V₄OF₁₁ (space group P1, #1) by r²SCAN+U -> electron density-of-states effective mass 7.6 m_e, effective conduction band density of states (300 K) 5.3e+20 cm^-3, energy distance to the next-lowest conduction band with the same spin orientation 0.02 eV, energy offset to the CBM of the other spin channel 1.15 eV, effective mass of holes 18 m_e, valence-band density-of-states effective mass 6.2 m_e
LaTaN₃ (space group C2/m, #12) by r²SCAN -> electron density-of-states effective mass 2.9 m_e, effective conduction band density of states (300 K) 1.2e+20 cm^-3, energy offset of the second conduction band from the first 0.00 eV, effective mass of holes 1.0 m_e, valence-band density-of-states effective mass 2.6 m_e, hole effective density of states (Nv) at 300 K 1.1e+20 cm^-3
Rb2KYBr6 (space group P21/c) by r²SCAN+rVV10 -> electron density-of-states effective mass 5.2 m_e, effective conduction band density of states (300 K) 3e+20 cm^-3, energy offset of the second conduction band from the first 0.00 eV, effective mass of holes 18 m_e, valence-band density-of-states effective mass 19 m_e, hole effective density of states (Nv) at 300 K 2.1e+21 cm^-3
Pb3Cd2O8 (space group C2/m) by r²SCAN -> electron density-of-states effective mass 0.19 m_e, effective conduction band density of states (300 K) 2.1e+18 cm^-3, energy offset of the second conduction band from the first 3.33 eV, effective mass of holes 2.2 m_e, valence-band density-of-states effective mass 4.2 m_e, hole effective density of states (Nv) at 300 K 2.2e+20 cm^-3
C₁₀H₈Cl₂CuN₂ (space group C2/c, #15) by r²SCAN+rVV10 -> electron density-of-states effective mass 9.4 m_e, effective conduction band density of states (300 K) 7.2e+20 cm^-3, energy distance to the next-lowest conduction band with the same spin orientation 0.00 eV, energy offset to the CBM of the other spin channel 0.42 eV, effective mass of holes 4.7 m_e, valence-band density-of-states effective mass 3.5 m_e
BaSrAuP (space group F-43m) by r²SCAN+rVV10 -> electron density-of-states effective mass 0.91 m_e, effective conduction band density of states (300 K) 2.2e+19 cm^-3, energy offset of the second conduction band from the first 1.13 eV, effective mass of holes 0.34 m_e, valence-band density-of-states effective mass 1.6 m_e, hole effective density of states (Nv) at 300 K 5.1e+19 cm^-3
Cs₃LaBi₂S₆ (space group C2/m, #12) by r²SCAN+rVV10 -> electron density-of-states effective mass 1.0 m_e, effective conduction band density of states (300 K) 2.5e+19 cm^-3, energy offset of the second conduction band from the first 0.79 eV, effective mass of holes 1.6 m_e, valence-band density-of-states effective mass 3.3 m_e, hole effective density of states (Nv) at 300 K 1.5e+20 cm^-3
NaCuMnSe₂ (space group P3m1, #156) by r²SCAN -> electron density-of-states effective mass 0.23 m_e, effective conduction band density of states (300 K) 2.8e+18 cm^-3, energy distance to the next-lowest conduction band with the same spin orientation 0.11 eV, effective mass of holes 0.91 m_e, valence-band density-of-states effective mass 2.2 m_e, hole effective density of states (Nv) at 300 K 8e+19 cm^-3
BaLaMnNbO₆ (space group P1, #1) by r²SCAN+U -> electron density-of-states effective mass 6.8 m_e, effective conduction band density of states (300 K) 4.4e+20 cm^-3, energy distance to the next-lowest conduction band with the same spin orientation 0.02 eV, effective mass of holes 5.5 m_e, valence-band density-of-states effective mass 6.1 m_e, hole effective density of states (Nv) at 300 K 3.8e+20 cm^-3
Ag₆Si₂O₇ (space group C2/m, #12) by r²SCAN -> electron density-of-states effective mass 0.54 m_e, effective conduction band density of states (300 K) 9.8e+18 cm^-3, energy offset of the second conduction band from the first 0.97 eV, effective mass of holes 2.1 m_e, valence-band density-of-states effective mass 2.0 m_e, hole effective density of states (Nv) at 300 K 6.9e+19 cm^-3
Na2MnSiO4 (space group Pc) by r²SCAN+U -> electron density-of-states effective mass 0.46 m_e, effective conduction band density of states (300 K) 7.8e+18 cm^-3, energy distance to the next-lowest conduction band with the same spin orientation 2.11 eV, effective mass of holes 22 m_e, valence-band density-of-states effective mass 18 m_e, hole effective density of states (Nv) at 300 K 2e+21 cm^-3
SrCoPoO₅ (space group C2/c, #15) by r²SCAN+U -> electron density-of-states effective mass 0.50 m_e, effective conduction band density of states (300 K) 9e+18 cm^-3, energy distance to the next-lowest conduction band with the same spin orientation 1.12 eV, effective mass of holes 20 m_e, valence-band density-of-states effective mass 20 m_e, hole effective density of states (Nv) at 300 K 2.2e+21 cm^-3
Ag₂SnF₈ (space group C2/m, #12) by r²SCAN -> electron density-of-states effective mass 7.0 m_e, effective conduction band density of states (300 K) 4.6e+20 cm^-3, energy distance to the next-lowest conduction band with the same spin orientation 0.03 eV, effective mass of holes 3.7 m_e, valence-band density-of-states effective mass 8.4 m_e, hole effective density of states (Nv) at 300 K 6.1e+20 cm^-3
AcTcO4F2 (space group P1) by r²SCAN -> electron density-of-states effective mass 10 m_e, effective conduction band density of states (300 K) 8.5e+20 cm^-3, energy offset of the second conduction band from the first 0.02 eV, effective mass of holes 7.4 m_e, valence-band density-of-states effective mass 13 m_e, hole effective density of states (Nv) at 300 K 1.2e+21 cm^-3
CaCd₄O₅ (space group I4/m, #87) by r²SCAN -> electron density-of-states effective mass 0.21 m_e, effective conduction band density of states (300 K) 2.5e+18 cm^-3, effective mass of holes 1.4 m_e, valence-band density-of-states effective mass 8.7 m_e, hole effective density of states (Nv) at 300 K 6.4e+20 cm^-3, VB1–VB2 splitting 0.00 eV
Cs₂NaCrO₄ (space group P2₁, #4) by r²SCAN+U -> electron density-of-states effective mass 9.4 m_e, effective conduction band density of states (300 K) 7.2e+20 cm^-3, energy distance to the next-lowest conduction band with the same spin orientation 0.00 eV, energy offset to the CBM of the other spin channel 0.82 eV, effective mass of holes 16 m_e, valence-band density-of-states effective mass 7.7 m_e
LiCuPtO₄ (space group Imma, #74) by r²SCAN -> electron density-of-states effective mass 6.0 m_e, effective conduction band density of states (300 K) 3.7e+20 cm^-3, energy distance to the next-lowest conduction band with the same spin orientation 0.02 eV, effective mass of holes 1.7 m_e, valence-band density-of-states effective mass 2.2 m_e, hole effective density of states (Nv) at 300 K 8e+19 cm^-3
MgV₂O₄ (space group P1, #1) by r²SCAN+U -> electron density-of-states effective mass 7.8 m_e, effective conduction band density of states (300 K) 5.5e+20 cm^-3, energy distance to the next-lowest conduction band with the same spin orientation 0.03 eV, energy offset to the CBM of the other spin channel 0.02 eV, effective mass of holes 17 m_e, valence-band density-of-states effective mass 8.7 m_e
AgMgScF₆ (space group P3̄1c, #163) by r²SCAN -> electron density-of-states effective mass 0.66 m_e, effective conduction band density of states (300 K) 1.3e+19 cm^-3, energy offset of the second conduction band from the first 0.95 eV, effective mass of holes 10 m_e, valence-band density-of-states effective mass 21 m_e, hole effective density of states (Nv) at 300 K 2.4e+21 cm^-3
Na₄LiCo₃O₈ (space group C2/m, #12) by r²SCAN+U -> electron density-of-states effective mass 3.4 m_e, effective conduction band density of states (300 K) 1.5e+20 cm^-3, energy distance to the next-lowest conduction band with the same spin orientation 0.00 eV, effective mass of holes 5.1 m_e, valence-band density-of-states effective mass 8.9 m_e, hole effective density of states (Nv) at 300 K 6.7e+20 cm^-3
C₇H₁₄ClNS₂Sn (space group P1̄, #2) by r²SCAN+rVV10 -> electron density-of-states effective mass 6.8 m_e, effective conduction band density of states (300 K) 4.5e+20 cm^-3, energy offset of the second conduction band from the first 0.04 eV, effective mass of holes 18 m_e, valence-band density-of-states effective mass 11 m_e, hole effective density of states (Nv) at 300 K 9.6e+20 cm^-3
C₁₂H₃₂N₂O₉ (space group C2, #5) by r²SCAN+rVV10 -> electron density-of-states effective mass 3.9 m_e, effective conduction band density of states (300 K) 1.9e+20 cm^-3, energy offset of the second conduction band from the first 0.14 eV, effective mass of holes 16 m_e, valence-band density-of-states effective mass 10 m_e, hole effective density of states (Nv) at 300 K 8.4e+20 cm^-3
C2H12O4S (space group P21/c) by r²SCAN+rVV10 -> electron density-of-states effective mass 6.9 m_e, effective conduction band density of states (300 K) 4.5e+20 cm^-3, energy offset of the second conduction band from the first 0.00 eV, effective mass of holes 10 m_e, valence-band density-of-states effective mass 8.3 m_e, hole effective density of states (Nv) at 300 K 6e+20 cm^-3
La₂B₈O₁₅ (space group P2/c, #13) by r²SCAN -> electron density-of-states effective mass 45 m_e, effective conduction band density of states (300 K) 7.5e+21 cm^-3, energy offset of the second conduction band from the first 0.00 eV, effective mass of holes 4.1 m_e, valence-band density-of-states effective mass 7.0 m_e, hole effective density of states (Nv) at 300 K 4.6e+20 cm^-3
C₆H₈Br₂Cl₄N₄Pd (space group C2/c, #15) by r²SCAN+rVV10 -> electron density-of-states effective mass 8.2 m_e, effective conduction band density of states (300 K) 5.9e+20 cm^-3, energy offset of the second conduction band from the first 0.00 eV, effective mass of holes 43 m_e, valence-band density-of-states effective mass 15 m_e, hole effective density of states (Nv) at 300 K 1.4e+21 cm^-3
K₂B₆H₆ (space group Fm3̄m, #225) by r²SCAN -> electron density-of-states effective mass 2.3 m_e, effective conduction band density of states (300 K) 8.7e+19 cm^-3, energy offset of the second conduction band from the first 0.50 eV, effective mass of holes 5.6 m_e, valence-band density-of-states effective mass 19 m_e, hole effective density of states (Nv) at 300 K 2.1e+21 cm^-3
Cs₄IBr₃ (space group Cmmm, #65) by r²SCAN+rVV10 -> electron density-of-states effective mass 0.37 m_e, effective conduction band density of states (300 K) 5.7e+18 cm^-3, energy offset of the second conduction band from the first 0.35 eV, effective mass of holes 4.3 m_e, valence-band density-of-states effective mass 5.3 m_e, hole effective density of states (Nv) at 300 K 3e+20 cm^-3
TlSrNbS₄ (space group P2₁/m, #11) by r²SCAN+rVV10 -> electron density-of-states effective mass 1.4 m_e, effective conduction band density of states (300 K) 4.2e+19 cm^-3, energy offset of the second conduction band from the first 0.22 eV, effective mass of holes 1.4 m_e, valence-band density-of-states effective mass 3.4 m_e, hole effective density of states (Nv) at 300 K 1.6e+20 cm^-3
K₃Ce(PO₄)₂ (space group P2₁/m, #11) by r²SCAN+U -> electron density-of-states effective mass 22 m_e, effective conduction band density of states (300 K) 2.6e+21 cm^-3, energy distance to the next-lowest conduction band with the same spin orientation 0.00 eV, energy offset to the CBM of the other spin channel 0.83 eV, valence-band density-of-states effective mass 24 m_e, hole effective density of states (Nv) at 300 K 3e+21 cm^-3
CaCu₃Fe₂Sb₂O₁₂ (space group Pn3̄, #201) by r²SCAN+U -> electron density-of-states effective mass 20 m_e, effective conduction band density of states (300 K) 2.3e+21 cm^-3, energy distance to the next-lowest conduction band with the same spin orientation 0.00 eV, energy offset to the CBM of the other spin channel 0.06 eV, effective mass of holes 4.1 m_e, valence-band density-of-states effective mass 3.6 m_e
Ca4Sb6O19 (space group I23) by r²SCAN -> electron density-of-states effective mass 0.40 m_e, effective conduction band density of states (300 K) 6.4e+18 cm^-3, energy offset of the second conduction band from the first 2.18 eV, effective mass of holes 3.5 m_e, valence-band density-of-states effective mass 2.9 m_e, hole effective density of states (Nv) at 300 K 1.2e+20 cm^-3
β-CrO(OH) (space group Pmn2₁, #31) by r²SCAN+U -> electron density-of-states effective mass 1.9 m_e, effective conduction band density of states (300 K) 6.5e+19 cm^-3, energy distance to the next-lowest conduction band with the same spin orientation 0.06 eV, effective mass of holes 4.2 m_e, valence-band density-of-states effective mass 8.4 m_e, hole effective density of states (Nv) at 300 K 6.1e+20 cm^-3